Calculated properties

WC run on NbRh [Pmma] finished: electronic density of states near the Fermi level (within about 0.4 eV) = 0.897 states/eV per atom
r²SCAN run on RhPtO2 [R-3m] finished: electronic density of states near the Fermi level (within about 0.4 eV) = 0.129 states/eV per atom
GGA-PBEsol run on Zr3Pd2Al [P4/mmm], Zr-site Hf (Hf_Zr) (next to 4 Al, 4 Pd and 4 Zr), 1 out of 12 finished: electronic density of states near the Fermi level (within about 0.4 eV) = 0.868 states/eV per atom
LDA run on SrIrO4 [C2/c] finished: electronic density of states near the Fermi level (within about 0.4 eV) = 0.747 states/eV per atom
HSE run on YAuSi [P31m], neutral Si vacancy (V_Si) (next to 6 Au and 3 Y), supercell of 27 atoms finished: electronic density of states near the Fermi level (within about 0.4 eV) = 0.228 states/eV per atom
r2SCAN+rVV10 run on L11 PtCu, Pt-site Pb (Pb_Pt), 1 out of 16 finished: electronic density of states near the Fermi level (within about 0.4 eV) = 0.465 states/eV per atom
GGA-PBEsol run on SrMg3Cu8 [P3m1], Mg-site Cd (Cd_Mg) (next to 12 Cu and 4 Mg), 1 out of 9 finished: electronic density of states near the Fermi level (within about 0.4 eV) = 0.345 states/eV per atom
v2-sregTM run on TiIr2Ga [P4/mmm], neutral Ti on the Ir site (Ti_Ir), supercell of 32 atoms finished: electronic density of states near the Fermi level (within about 0.4 eV) = 0.508 states/eV per atom